Task: estimate the DFT-PBE result for HfSe2TaTe2 in Cm, No. 8.
Answer: calculated bandgap energy 0.00 eV